[B3LYP-D4/C-PCM with no outer waters] aqueous [ZrCl(OH)4(H2O)]⁻ ion, distorted octahedral, S = 0: bond distance d(O–H) for the H with the most positive atomic charge = 0.971 Å, zero-point vibrational energy (ZPVE) = 191.5 kJ mol⁻¹, zirconium coordination number (CN) = 6